Formula  System  Theory  Remark  Lower limit of log10 of the uptake rate on TiN(100) over that on Si3N4 (150 °C)  Lower limit of log10 of the uptake rate on TiN(100) over that on Si3N4 (250 °C)  Lower limit of log10 of the uptake rate on TiN(100) over that on Si3N4 (350 °C)  Upper limit of log10 of the uptake rate on TiN(100) over that on Si3N4 (150 °C)  Upper limit of log10 of the uptake rate on TiN(100) over that on Si3N4 (250 °C)  Upper limit of log10 of the uptake rate on TiN(100) over that on Si3N4 (350 °C)
clean (100) face of TiN versus amorphous Si3N4 carrying 4.3 NH2 and 4.3 NH groups per square nanometer  initial uptake of (1-ethyl-1,4-cyclohexadiene)(ethylbenzene)ruthenium after the inhibitor pyridine (100 Pa; a layer with a one-molecule gap in each cell wherever it stays), precursor supplied at 10 Pa  transition-state theory on rev-vdW-DF2//r2SCAN+rVV10 (no better than guessing on published processes)  this method missed its lab check on sticking probabilities; first steps on ideal surfaces, not a film's selectivity; one patch of a glass that a learned potential made; the limits are for a further step that takes 1 s or no time; the slab has a lower form; this approach missed its lab check on selectivity; uptake on Si3N4 is rough; uptake on TiN(100) may be too low  -38.8  -31.1  -25.9  -32.7  -26.9  -23.0